Simulation summary

Compound	Space group	Case	Functional	Remark	Result
Al1 B3 N4	#6	-1% uniaxial strain along [001]	GFN1-xTB (tight binding)	-	E(ε) − E(0) 0.474 meV/atom; σ (uniaxial, tension positive) -1.901 GPa
Cu2 Hg1 Se2 Te2 Zr1	#42	-1% biaxial strain in the (100) plane	r²SCAN+D3(BJ)	-	E(ε) − E(0) 1.348 meV/atom; mean biaxial stress (tension positive) -0.802 GPa
Cd3 S1 Se3 Te1 Zn2	#8	+2% uniaxial strain along [010]	rev-vdW-DF2	-	E(ε) − E(0) 1.579 meV/atom; σ (uniaxial, tension positive) 0.927 GPa
Al1 Ga2 P1 Sb2	#156	+2% biaxial strain in the (10-10) plane, other dimensions held	DFT-HSE06	-	E(ε) − E(0) 9.484 meV/atom; mean biaxial stress (tension positive) 2.771 GPa
Cu2 Hg1 S1 Se1 Si1 Te2	#8	+3.6% shear strain between [001] and [010]	DFT-r2SCAN	-	E(ε) − E(0) 2.671 meV/atom; shearing stress (τ) 0.971 GPa
As1 B5 N2 P2	#119	-1% uniaxial strain along [001]	GFN1-xTB (tight binding)	-	E(ε) − E(0) 1.027 meV/atom; σ (uniaxial, tension positive) -3.334 GPa
Ge2N2O	Cmc21	+1.6% biaxial strain in the (001) plane, other dimensions held	DFT-PBEsol	-	E(ε) − E(0) 4.564 meV/atom; mean biaxial stress (tension positive) 3.297 GPa
B2 BaTe	-	-1.5% biaxial strain in the (001) plane	vdW-DF-cx	-	E(ε) − E(0) 5.053 meV/atom; mean biaxial stress (tension positive) -1.557 GPa
rhombohedral LaGaO3	#167	+2.4% uniaxial strain along [1-100]	DFT-PBEsol	-	E(ε) − E(0) 4.576 meV/atom; σ (uniaxial, tension positive) 5.236 GPa
antifluorite Mg2Si	-	-2% biaxial strain in the (111) plane	TM	-	E(ε) − E(0) 7.714 meV/atom; mean biaxial stress (tension positive) -3.027 GPa
Na1 P1 Rb2	#194	+1.5% biaxial strain in the (0001) plane	DFT (LDA)	-	E(ε) − E(0) 1.755 meV/atom; mean biaxial stress (tension positive) 0.596 GPa
Ga2 Se3 Te1 Tl2	#160	+1.6% biaxial strain in the (0001) plane	PET-OMat-S+D3(BJ) (machine-learned potential)	-	E(ε) − E(0) 3.299 meV/atom; mean biaxial stress (tension positive) 1.126 GPa
O1 Zn1	-	+2.4% biaxial strain in the (10-10) plane, other dimensions held	rigid-ion Morse (force field)	-	E(ε) − E(0) 12.47 meV/atom; mean biaxial stress (tension positive) 6.779 GPa
Br4 F4 Pb3 Sn1	#8	+1.6% uniaxial strain along [010], other dimensions held	optB88-vdW	doubtful: the cells may differ in a second way, such as a distortion that only some of them made, so their differences needn't come from the stated change	E(ε) − E(0) 1.107 meV/atom; σ (uniaxial, tension positive) 0.851 GPa
Ba2 O5 Tl2	#46	+1.2% biaxial strain in the (001) plane	DFT-r2SCAN	-	E(ε) − E(0) 2.301 meV/atom; mean biaxial stress (tension positive) 1.674 GPa
Hf3 O8 Ti1	#12	-2.4% biaxial strain in the (001) plane	r²SCAN+D3(BJ)	-	E(ε) − E(0) 13.84 meV/atom; mean biaxial stress (tension positive) -7.734 GPa
Sn3GeSi6	R3m	+1.12% shear strain between [0001] and [11-20]	PET-MAD-S 1.6+D3(BJ) (machine-learned potential)	-	E(ε) − E(0) 0.251 meV/atom; shearing stress (τ) 0.330 GPa
O1-NiO2	P-3m1	-1.6% uniaxial strain along [1-100]	vdW-DF2	doubtful: it relaxed to a cell whose proportions differ from the given one's by over 8%	E(ε) − E(0) 2.495 meV/atom; σ (uniaxial, tension positive) -4.473 GPa
antiperovskite Ni3ZnC	-	+1.6% biaxial strain in the (001) plane	CHGNet 0.3.0 (machine-learned potential)	-	E(ε) − E(0) 4.894 meV/atom; mean biaxial stress (tension positive) 4.329 GPa
rhombohedral ZnIn2S4	-	+1.5% biaxial strain in the (0001) plane, other dimensions held	optB88-vdW+U	-	E(ε) − E(0) 4.098 meV/atom; mean biaxial stress (tension positive) 1.963 GPa
Cu1 La1 S2	#156	+1.5% shear strain between [0001] and [1-100]	MACE-MPA-0 (machine-learned potential)	-	E(ε) − E(0) 0.309 meV/atom; shearing stress (τ) 0.282 GPa
WAlO4	Cmmm	-4.5% uniaxial strain along [001], other dimensions held	PET-OMat-S (machine-learned potential)	doubtful: it relaxed to a cell whose proportions differ from the given one's by over 8%	E(ε) − E(0) 22.88 meV/atom; σ (uniaxial, tension positive) -15.54 GPa
Cd1 I6 Sn2	#12	+1% uniaxial strain along [100], other dimensions held	rVV10	-	E(ε) − E(0) 0.281 meV/atom; σ (uniaxial, tension positive) 0.223 GPa
Cd3 Mg3 Se2 Te4	#156	-1% biaxial strain in the (0001) plane	DFT-r2SCAN	-	E(ε) − E(0) 1.463 meV/atom; mean biaxial stress (tension positive) -0.742 GPa
Mg2SSe	P-4m2	+1.5% biaxial strain in the (100) plane, other dimensions held	rSCAN	-	E(ε) − E(0) 4.070 meV/atom; mean biaxial stress (tension positive) 1.755 GPa
Hf2 S2 Se4 Sn1	#156	-3% biaxial strain in the (0001) plane	optB88-vdW	-	E(ε) − E(0) 21.78 meV/atom; mean biaxial stress (tension positive) -4.901 GPa
Mg2 N2 Zn1	#139	+2% uniaxial strain along [100]	DFT-PBEsol	-	E(ε) − E(0) 3.323 meV/atom; σ (uniaxial, tension positive) 4.536 GPa
hcp Au	P63/mmc	+0.5% uniaxial strain along [11-20]	DFT-PBEsol	doubtful: the k-mesh, or the interpolation on it, may be too coarse	E(ε) − E(0) 0.189 meV/atom; σ (uniaxial, tension positive) 0.701 GPa
tetragonal rutile SnO2	-	+1.2% uniaxial strain along [100]	DFT-PBEsol	-	E(ε) − E(0) 0.604 meV/atom; σ (uniaxial, tension positive) 1.341 GPa
Nb2IrPt5	I4/mmm	-2% uniaxial strain along [100]	PET-OMat-S (machine-learned potential)	-	E(ε) − E(0) 5.689 meV/atom; σ (uniaxial, tension positive) -6.044 GPa
D019 Ni3Sn	-	+2.4% uniaxial strain along [1-100]	MACE-MPA-0 (machine-learned potential)	-	E(ε) − E(0) 3.842 meV/atom; σ (uniaxial, tension positive) 3.905 GPa
H2HgNCl	Pmma	+0.5% uniaxial strain along [010]	rVV10	-	E(ε) − E(0) 0.024 meV/atom; σ (uniaxial, tension positive) 0.102 GPa